Simulation summary

| Crystal | System | Theory | Remark | Log10 of the backward rate constant in s⁻¹ (300 °C, per site at unit coverages) |
|---|---|---|---|---|
| reaction Ru(cyclo[CH2CHCHCHCHCH])(PhEt)* → Ru(PhEt)* + cyclo[CH2CHCHCHCHCH]* on Ru(0001) | PhEt: ethylbenzene | harmonic transition-state theory on rev-vdW-DF2 | this method missed its lab check on barriers; only an estimate, as no saddle converged | 3.1 |